Simulation summary

PBEsol predicts that Pb substituting for Al (4-fold site) in Pt2TiAl6 (space group C2/m) (1 in 24) (remark: doubtful: it includes the strain energy of another functional's geometry) has an energy of substitution of 2.01 eV.